Calculated properties

Crystal & Symmetry & Case & Functional & Gd–neighbour distance averaged over the 8 closest atoms [angstrom] & La–neighbour distance averaged over the 8 closest atoms [angstrom] \\
\hline
monoclinic LaGdTa₂O₈ & P2 & 1 + 1 superlattice & GGA-PBEsol & 2.414 & 2.467 \\